DFT results

formula & space group & case & theory & remark & result \\
\hline
Se6SnTiZr & - & neutral missing selenium atom (V_Se) (next to 1 Sn and 2 Zr) in a sheet, supercell of 27 atoms & PBEsol & - & vertical height h between the lowest and highest atoms 3.295 Å; mean outward relaxation of the nearest neighbours around the defect 0.403 Å; maximum host-atom displacement Δr_max 0.550 Å \\
Ti3TlN & Pm-3m & neutral Tl vacancy, 35-atom cell, from the pure elements & PBEsol & doubtful: it includes the strain energy of another functional's geometry & defect formation enthalpy ΔHf 2.6 eV \\
CdS3Zn2 & P3m1 & neutral missing zinc atom (V_Zn) (site 2 of 4), 36-atom host supercell, chemical potentials taken from the elemental phases & optB88-vdW & doubtful: it includes the strain energy of another functional's geometry & defect formation enthalpy ΔHf 4.4 eV \\
C54 Si2Ti (010) surface & - & thickness t = 10.2 Å & vdW-DF-C09 & doubtful: it includes the strain energy of another functional's geometry & surface energy σ 2.4 J m-2 \\